Calculated properties

Zn2Zr4NiPdIn2 in Amm2 by SCAN (remark: doubtful: it includes the strain energy of another functional's geometry) -> energy of mixing from ZnZr2NiIn and ZnZr2PdIn in the Cmmm structure 2.495 meV/atom